Formula, Symmetry, Method, Calculated band gap [eV]
SrMgTi2O6, Fm-3m, RPBE, 1.9